Within DFT-PBEsol, MgZn₂SeTe₂ (space group Imm2, orthorhombic) (under biaxial strain of -2.4% in the (001) plane) is found to have an average volume per atom of 27.0 Å3/atom.